{"compound": "Cl16 I3 Li1 Rb4 Sn8 Te1", "space_group": "P1, triclinic", "method": "HSEsol", "theoretical E_gap with SO coupling [eV]": 2.71, "density [g/cc]": 3.60, "ΔE vs. competing phases [meV atom⁻¹]": 44}
{"compound": "Cu7 Na14 O28 Sn2 Ti5", "space_group": "C2/m, monoclinic", "method": "r²SCAN+U", "theoretical E_gap with SO coupling [eV]": 1.65}
{"compound": "Ge5 P6 Se18 Sr1", "space_group": "Pc, monoclinic", "method": "HSE06", "theoretical E_gap with SO coupling [eV]": 2.03}